oxygen at the asymmetric (9 -5 -4 -3)/(-3 8 -5 -7) grain boundary with 77° misorientation in hexagonal close-packed ruthenium, lowest configuration found in the search, areal density 8.69 solute atoms/nm² by r²SCAN (remark: not checked against measurements; the solute changed the boundary's structure; a lower structure may exist) → mean E_seg per solute from the lowest-energy site in bulk Ru, negative if bound -2.40 eV